Computed values

La₃CuO₂S₃ [Pnma] / BEEF-vdW / formation energy per atom: -2.46 eV per atom